WC run on TaMoIr2 intermetallic (I-4m2), in the unit cell of TaFeIr2 finished: D(E) averaged from about 0.2 eV below to about 0.2 eV above EF = 0.816 states/eV per atom, mean Fermi speed = 4.219 10⁵ m/s